DFT results

PbMg4S3Se2 in C2/m; DFT-PBEsol; mean distance from S to its 6 nearest neighbours 2.705 Å
tetragonal KAg2PTe4 in #121; DFT-PBEsol; lowest optical phonon at the zone centre (negative if imaginary) -33.96 cm⁻¹
orthorhombic NbInSn in #63; DFT-r2SCAN (remark: without LO-TO splitting); highest zone-center phonon 217 cm-1
tetragonal BaZnIn3 in #119; DFT-PBEsol (remark: without LO-TO splitting); highest zone-center phonon 157 cm-1